In-Ga-Zn oxide (amorphous, 3:2:1 metal atomic ratio), O atom (neighbours Ga at 1.82 Å (which has 4 O), Zn at 1.95 Å (4 O), In at 2.10 Å (6 O); 3.83 Å from the defect) at an O vacancy holding one H (charge -1; as H on metal; the missing O was bonded to 1 In and 2 Ga; nearest metals Ga at 1.8 Å, In at 2.4 Å, Ga at 2.8 Å, In at 3.4 Å and Ga at 3.5 Å) by HSE06 on r2SCAN geometries (remark: such values missed their lab check; a learned potential made the glass; it may ionize in a larger cell; metals trap two of the electrons, and in HSE06 such forms are almost never as stable as charge +1) => ¹⁷O NMR quadrupolar coupling parameter C_Q 4.65 MHz, asymmetry ηQ of the quadrupole coupling tensor 0.54